DFT results

crystal, space group, system, theory, N(E) within ~0.4 eV of E_F [states/eV per atom]
Nb13W3, Amm2, "neutral niobium vacancy (site 2 of 7), 32-atom cell", r2SCAN+SOC, 1.075